DFT results

r2SCAN+rVV10 predicts that a substrate-free HfO₂ film 6 cation layers thick, cut parallel to the (100) plane of the antipolar Pbca crystal (indices based on a 10.0 × 5.2 × 5.0 Å unit cell, -3% in-plane biaxial strain, no adsorbates) (remark: not checked against measurements; it may have no barrier to the lower form; only metastable; the k-mesh can miss a band edge) has a bulk-referenced EA on the higher-vacuum-level side of the slab of 3.36 eV and an electron affinity from the bulk CBM at the surface with the lower vacuum level of 3.31 eV.

one-shot HSE06 on r2SCAN+rVV10 orbitals and geometries predicts that an unsupported 6-cation-layer Hf₀.₅Zr₀.₅O₂ (001) slab cleaved from the monoclinic P21/c phase (Hf planes alternating with Zr planes, H₂O coverage: 4 per 27 Å² cell on each face) (remark: not checked against measurements; some molecules are loosely bound and turn easily; sensitive to the arrangement of H; the k-mesh can miss a band edge) has an electron affinity from the bulk CBM at the surface with the lower vacuum level of 1.92 eV.